Task: estimate the DFT (r2SCAN) result for wurtzite GaN (space group P6_3mc).
Answer: net magnetization 0.0 μ_B/atom